DFT results

the H-transfer step from adsorbed HCOOH to the Ru(10-11) surface, HCOOH* → COOH* + H* was studied in harmonic transition-state theory on optB88-vdW//rev-vdW-DF2 (remark: the same calculation in rev-vdW-DF2 missed its lab check on barriers), where its 200 °C forward rate constant, log10(k/s⁻¹) equals 12.5, its 300 °C forward rate constant, log10(k/s⁻¹) equals 12.7, its 400 °C forward rate constant, log10(k/s⁻¹) equals 12.8, its lg(k_rev/s⁻¹) at 300 °C, site-normalised, unit coverages equals 5.0 and its log10 of the reaction probability per incident gas molecule at 300 °C equals 0.0.